crystal	space group	system	measured	theory	remark	result
LiNbO3-type ZnTiO3	R3c, no. 161	-	ZnTiO3 (R-3): formation enthalpy = -309.1 kcal/mol (298 K)	r²SCAN	-	formation energy per atom -2.7 eV per atom
Zr4Ta2BiSb	P4/mmm, no. 123	1 + 1 superlattice	-	OFR2	-	average DOS within approximately ±0.4 eV of the Fermi level 0.663 states/eV per atom
Sr2Ca2NiCo3	Pmm2, no. 25	1 + 1 superlattice	-	MACE-MPA-0 (machine-learned potential)	-	bulk modulus K 36 GPa
L12 TmAl3	-	-	-	r²SCAN	-	magnetic moment per atom 0.4 μB per atom
2H-WTe2	P63/mmc	-	WTe2 (1T', 6-layer polytype): band gap = 0.06 eV (quantum spin Hall monolayer on bilayer graphene/6H-SiC, ARPES)	HSE06	-	calculated E_gap 1.3 eV
MoWFe2Pt4	P4/mmm, no. 123	1 + 1 superlattice	-	PBEsol	-	bulk modulus K 264 GPa
TaNbCSe2	-	2D form	-	HSE12s	doubtful	work function Φ 5.2 eV
ordered Cu5Al0.5In0.5	P-62m, no. 189	2 + 2 superlattice	-	r²SCAN	-	crystal density 8.617 g cm⁻³; mean NN distance 2.559 Å; cell length a 4.516 Å; c 16.96 Å; avg. distance from Al to its 12 NNs 2.588 Å; avg. distance from In to its 12 NNs 2.650 Å